BaO₂Sr in Pmma, no. 51; rigid-ion Morse (force field); energy of mixing ΔE_mix (reference states: BaO and SrO, both in space group P63/mmc): 36.39 meV/atom